Calculated properties

PET-OMat-S (machine-learned potential) run on Co3Ga2Al (space group I4/mmm) finished: formation energy = -0.38 eV/atom
HSE06+D3(BJ) run on HfZrSe2Te2 (space group Cm) (remark: doubtful: it includes the strain energy of another functional's geometry) finished: formation energy = -1.26 eV/atom
RPA@r²SCAN run on Li2ZnSiO4 (space group C2/m) finished: formation energy = -2.37 eV/atom
DFT-r2SCAN run on CaGeAs2 (space group I-42d) finished: formation energy = -0.61 eV/atom
MACE-MPA-0 (machine-learned potential) run on Ru7Ni (space group Pmmm) finished: formation energy = 0.14 eV/atom
DFT-PBEsol run on TaV3Ir2Co4 (space group Pmn2_1) finished: formation energy = -0.30 eV/atom
DFT-HSE06 run on Sr3HgSb2O9 (space group P-3m1) finished: formation energy = -1.91 eV/atom
DFT-PBEsol run on AuSn5Sb4 (space group I4/mmm) finished: formation energy = -0.04 eV/atom
PET-OMat-S (machine-learned potential) run on BaZnBiSb (space group I4/mmm) finished: formation energy = -0.56 eV/atom
RPA@r²SCAN run on CO2 (carbon dioxide) (space group P4_2/mnm), initial symmetry P42/mnm finished: formation energy = -1.38 eV/atom
DFT-PBEsol run on TaMo2BC (space group Pmc2_1) finished: formation energy = -0.14 eV/atom
r²SCAN+rVV10 run on ReSTe (space group P-6m2) finished: formation energy = -0.06 eV/atom
DFT-r2SCAN run on HfSi3C4 (space group Amm2) finished: formation energy = -0.17 eV/atom
vdW-DF3-opt2 run on Cu2Te (space group P4/nmm) finished: formation energy = 0.08 eV/atom; vs measured: Cu2Te (phase not stated): formation enthalpy -10 kcal/mol (298 K)
DFT-PBEsol run on AcFeO6Br (space group P312) (remark: doubtful) finished: formation energy = -1.38 eV/atom
MS0 run on Cs4Au2PBi (space group Amm2) finished: formation energy = -0.50 eV/atom
SCAN+rVV10 run on PtNi2Si4 (space group R-3m) finished: formation energy = -0.55 eV/atom
RPA@PBEsol run on WCo2Pt (space group I-4m2), ferromagnetically ordered (remark: doubtful: it includes the strain energy of another functional's geometry) finished: formation energy = -0.07 eV/atom
optB86b-vdW run on NbGeO4 (space group I-4) (remark: doubtful: it includes the strain energy of another functional's geometry) finished: formation energy = -1.98 eV/atom
DFT-r2SCAN run on Ti2Co3NiSi4 (space group C222) finished: formation energy = -0.57 eV/atom
MACE-MPA-0 (machine-learned potential) run on CoGeSi (space group P6_3/mmc) finished: formation energy = 0.20 eV/atom
MACE-MPA-0+D3(BJ) (machine-learned potential) run on BiSbOTe2 (space group Cmc21) finished: formation energy = -0.47 eV/atom
AM05 run on Ag2Au (space group P-3m1) (remark: doubtful: it includes the strain energy of another functional's geometry) finished: formation energy = -0.02 eV/atom
DFT-r2SCAN run on Cu2SiSe4 (space group I-42m) finished: formation energy = -0.29 eV/atom